DFT results

Task: estimate the r2SCAN result for Sr3O2 in P-1 (remark: the magnetic order is undecided).
Answer: magnetic moment per atom 0.0 Bohr magnetons per atom

Q: What does r2SCAN give for K2Hg2O2(O2) in Cmmm?
A: The magnetic moment per atom is 0.0 Bohr magnetons per atom.

Task: estimate the r2SCAN+rVV10 result for rock-salt ScS in Fm-3m.
Answer: ΔEf -2.1 eV atom⁻¹
Measurements on ScS (Fm-3m) find a formation enthalpy of -413 kJ/mol (NaCl type, 298 K).

Q: What does HSE06 give for La2AcMnPO3Te in P4/nmm?
A: The calculated bandgap is 1.8 eV.

Q: What does r2SCAN give for SrTaCu2As3 in Pnna?
A: The magnetic moment per atom is 0.0 Bohr magnetons per atom.

Task: estimate the r2SCAN result for Cu2ScAlO4 in C2/c.
Answer: calculated lowest direct bandgap 2.53 eV

Task: estimate the r2SCAN+rVV10 result for Cu2MoTe5 in P2.
Answer: calculated bandgap 0.5 eV

Q: What does rev-vdW-DF2 give for Si8C3F22 in C2?
A: The calculated bandgap is 6.1 eV.

Q: What does r2SCAN give for a (001) slab of ScW2CoB3 in Cmcm?
A: The surface energy σ is 2.8 J/m².

Q: What does HSE06 give for Cu5O4 in P-1?
A: The largest atom-resolved magnetic moment is 0.71 Bohr magnetons and the μ_0M_s is 0.00 T.

Task: estimate the r2SCAN result for La3Co2C3 in Pm.
Answer: D_calc 6.55 g/cc, signed distance to the hull of all other phases (positive above) 135 meV atom⁻¹, cohesive energy 5.63 eV atom⁻¹ and density of states at the Fermi level 0.40 per eV per atom

Q: What does r2SCAN give for cubic perovskite CaCoH3?
A: The magnetic moment per atom is 0.0 Bohr magnetons per atom.

Q: What does r2SCAN give for ScFeC in P42/mmc?
A: The D_calc is 4.62 g/cc, the signed distance to the hull of all other phases (positive above) is 137 meV atom⁻¹ and the density of states at the Fermi level is 0.44 per eV per atom.

Q: What does r2SCAN+rVV10 give for Bi2Se3 in R-3c?
A: The D_calc is 7.03 g/cc and the cohesive energy is 3.00 eV atom⁻¹.
As measured, Bi2Se3 (R-3m) has a density of 7.51 g/cm³ (298 K) and a cohesive energy of 2.62 eV per atom (heats of formation).

Q: What does r2SCAN give for Sr4Ti3VN8 in P4mm?
A: The V/N is 14 Å^3/atom.

Q: What does r2SCAN give for Ni2GaAlS5 in P63mc?
A: The magnetic moment per atom is 0.0 Bohr magnetons per atom.

Task: estimate the r2SCAN+U+rVV10 result for MoF4 in R-3.
Answer: incompressibility 28 GPa

Q: What does r2SCAN give for ZnTaN2 in P3m1?
A: The D_calc is 8.76 g/cc, the signed distance to the hull of all other phases (positive above) is 109 meV atom⁻¹, the cohesive energy is 5.54 eV atom⁻¹ and the density of states at the Fermi level is 0.13 per eV per atom.

Task: estimate the r2SCAN result for Ta3BC2 in Pmmn.
Answer: D_calc 14.24 g/cc, signed distance to the hull of all other phases (positive above) 23 meV atom⁻¹, cohesive energy 8.28 eV atom⁻¹ and density of states at the Fermi level 0.31 per eV per atom

Task: estimate the r2SCAN+U result for Sr3LaMo3O12 in P-1.
Answer: V/N 13 Å^3/atom

Task: estimate the r2SCAN result for L12 TiPt3.
Answer: magnetic moment per atom 0.0 Bohr magnetons per atom

Task: estimate the r2SCAN+U result for Cr16O23 in C2.
Answer: ΔEf -2.3 eV atom⁻¹

Q: What does r2SCAN+rVV10 give for Ba4As2Te in I-42d?
A: The D_calc is 5.35 g/cc, the signed distance to the hull of all other phases (positive above) is -43 meV atom⁻¹ and the cohesive energy is 4.12 eV atom⁻¹.

Q: What does r2SCAN give for Nb2SiO4 in Fd-3m?
A: The magnetic moment per atom is 0.0 Bohr magnetons per atom.

Task: estimate the r2SCAN+rVV10 result for MgSn2Sb2 in R-3m.
Answer: V/N 28 Å^3/atom

Q: What does r2SCAN+rVV10 give for NaLi3Sr2S4 in P3m1?
A: The ΔEf is -1.8 eV atom⁻¹.

Task: estimate the r2SCAN+rVV10 result for a (201) slab of Ag2SnTe2S in Cmc21 (remark: perhaps lowered by a distortion).
Answer: surface energy σ 0.4 J/m²

Task: estimate the r2SCAN result for MnCo3Ga4 in P4/mmm.
Answer: shear modulus μ 72 GPa and tensile modulus 186 GPa

Q: What does r2SCAN give for RuTaO5 in Pbam?
A: The net magnetisation per magnetic atom with non-collinear spins allowed is 0.00 Bohr magnetons.

Task: estimate the r2SCAN result for Mn3IrSn in P213.
Answer: magnetic moment per atom 0.0 Bohr magnetons per atom

Q: What does linear response in r2SCAN give for Pr2IrPt3 in R-3m?
A: The electron-phonon coupling constant λ (r2SCAN) is 0.68.

Q: What does r2SCAN give for SrCu2Sn2Bi4 in P3m1?
A: The magnetic moment per atom is 0.0 Bohr magnetons per atom.